Fm-3m Au(111) on P-421m BaTe3(100); r2SCAN+rVV10 (remark: this method failed a lab check: work of separation); interface separation energy: 0.928 J m-2